Simulation summary

compound  space group  case  functional  remark  result
wurtzite AlN  No. 186  Ta_{Al}, neutral defect with 2 unpaired electrons, concentration 1 × 10²⁰ cm⁻³, directionally averaged  PBEsol (partly with r2SCAN force constants) + T-matrix and Boltzmann transport  the same calculation in r2SCAN missed its lab check; leaves out scattering by the defect's spin or reorientation  drop in κ_lat at T = 300 K 70 %; extra thermal resistivity at T = 300 K 7.4 m K/kW
4H-SiC  -  Cu_{C}, 4H polytype, C k site, charge state +3, Cu relaxed off-site, free-carrier scattering neglected, defect concentration 1×10²⁰ cm⁻³, directionally averaged  HSE06 (partly with r2SCAN force constants) + T-matrix and Boltzmann transport  the same calculation in r2SCAN missed its lab check on dopants that give free carriers; the defect's scattering is probably a little low; may not be converged in the phonon mesh; from a small supercell, whose images affect the defect strongly  drop in κ_lat at T = 300 K 70 %; extra thermal resistivity at T = 300 K 4.8 m K/kW
periclase (MgO)  -  F_{i}, charge -1, defect conc. 1E20 cm-3, w/o free-carrier scattering  r2SCAN + T-matrix and Boltzmann transport  this method missed its lab check on dopants that give free carriers; the defect's scattering is probably a little low; may not be converged in the phonon mesh  drop in κ_lat at T = 300 K 34 %; extra thermal resistivity at T = 300 K 9.7 m K/kW
alpha-Al2O3  R-3c  P on Al's site, charge -2, P relaxed off the site, no free-carrier scattering, 1e20 defects/cm³, averaged over directions  r2SCAN + T-matrix and Boltzmann transport  this method missed its lab check on dopants that give free carriers; the defect's scattering is probably a little low  drop in κ_lat at T = 300 K 32 %; extra thermal resistivity at T = 300 K 12 m K/kW
cubic C  No. 227  Ir_{C}, charge +1, defect conc. 1E20 cm-3, w/o free-carrier scattering  HSE06 (partly with r2SCAN force constants) + T-matrix and Boltzmann transport  the same calculation in r2SCAN missed its lab check on dopants that give free carriers; from a small supercell, whose images affect the defect strongly  drop in κ_lat at T = 300 K 80 %; extra thermal resistivity at T = 300 K 1.6 m K/kW
beta-Si3N4  -  In_{Si}, charge state -3, off-site In (interstitial–vacancy-like), free-carrier scattering neglected, defect concentration 1×10²⁰ cm⁻³, directionally averaged  HSE06 (partly with r2SCAN force constants) + T-matrix and Boltzmann transport  the same calculation in r2SCAN missed its lab check on dopants that give free carriers; the defect's scattering is probably a little low; this method makes the pure crystal's conductivity far too high; a defect's relative effect may be much too large  drop in κ_lat at T = 300 K 71 %
rhombohedral Ga1 In1 O4 Zn1  No. 160  As_{Zn}, ordered structure, charge state +3, phonon-carrier scattering neglected, defect concentration 1×10²⁰ cm⁻³, directionally averaged  r2SCAN + T-matrix and Boltzmann transport  this method missed its lab check on dopants that give free carriers; the defect's scattering is probably a little low; the real, disordered material conducts heat much less well; probably a little high, from the phonon mesh  drop in κ_lat at T = 300 K 32 %; extra thermal resistivity at T = 300 K 19 m K/kW
β-Ga2O3  C2/m  Sn on Ga's site, octahedral Ga site, charge +1, no free-carrier scattering, 1e20 defects/cm³, averaged over directions  HSE06 (partly with r2SCAN force constants) + T-matrix and Boltzmann transport  the same calculation in r2SCAN missed its lab check on dopants that give free carriers; the defect's scattering is probably a little low; probably a little high, from the phonon mesh  drop in κ_lat at T = 300 K 5.0 %; extra thermal resistivity at T = 300 K 3.2 m K/kW